DFT results

monoclinic HfO₂ (No. 14), (Liᵢ + Sr(Hf)) complex, charge -1, atom: Sr with 7 O at 2.28 to 2.51 Å, part of the defect | PBEsol ΔSCF on r²SCAN geometries (remark: such values missed their lab check, which had only other elements) | ΔE_B(Sr 3d) relative to Sr_Hf (q = -2): 0.30 eV
tetragonal SrTiO3 (I4/mcm), Ag on Ti's site, charge -3, atom: Sr with 12 O at 2.55 to 3.04 Å, 3.3 Å from the defect | PBEsol ΔSCF on r²SCAN geometries (remark: such values missed their lab check, which had only other elements) | E_B(Sr 3d) − E_B(Sr 3d, perfect crystal): 0.14 eV